Calculated properties

solid Al(NMe3)2Cl3, molecular crystal, space group Pnma, 4 formula units per primitive cell / rev-vdW-DF2 / average length of the Al–Cl bonds 2.199 angstrom / average length of the Al–N bonds 2.176 angstrom / closest approach of chlorine and hydrogen atoms in different molecules 2.84 angstrom / minimum intermolecular H–H distance 2.26 angstrom / closest approach of carbon and hydrogen atoms in different molecules 3.07 angstrom / closest approach of aluminum and carbon atoms in different molecules 4.32 angstrom
solid Al(thf)Cl3, molecular crystal, space group P21, hypothetical packing copied from the Ga analogue / rev-vdW-DF2 / average length of the Al–Cl bonds 2.135 angstrom / average length of the Al–O bonds 1.841 angstrom / closest approach of chlorine and hydrogen atoms in different molecules 2.72 angstrom / closest approach of chlorine and carbon atoms in different molecules 3.61 angstrom / closest approach of chlorine and oxygen atoms in different molecules 3.39 angstrom / closest approach of chlorine and aluminum atoms in different molecules 4.03 angstrom